Within G0W0@ωB97X-D3(BJ)//ωB97X-D3(BJ), gaseous Zn(OH)(hfac) (name: (hexafluoroacetylacetonato)(hydroxo)zinc) (remark: not checked against measurements) is found to have an ionisation energy of occupied level 14, counted from the highest, degenerate levels grouped of 17.3 eV, an ionisation energy of occupied level 15, counted from the highest, degenerate levels grouped of 17.5 eV, an ionisation energy of occupied level 16, counted from the highest, degenerate levels grouped of 17.7 eV, an ionisation energy of occupied level 17, counted from the highest, degenerate levels grouped of 17.9 eV, an ionisation energy of occupied level 18, counted from the highest, degenerate levels grouped of 17.9 eV and an ionisation energy of occupied level 19, counted from the highest, degenerate levels grouped of 18.1 eV.